DFT results

Formula & Case & Method & Remark & ΔE$_{seg}$,FS from substitutional bulk Rh, minimum-energy site on either fracture surface, negative if bound [eV] \\
\hline
S-doped Rh Σ5 (210)[001] symmetric tilt grain boundary (fcc) & one solute atom per 0.81 nm² & r²SCAN & not checked against measurements; the host has moments that may be an artifact & -3.79 \\